DFT results

| Compound | Symmetry | Theory | Mean electron effective mass [m_e] |
|---|---|---|---|
| CaAl2O4 | P6_322, No. 182 | DFT-PBEsol | 0.44 |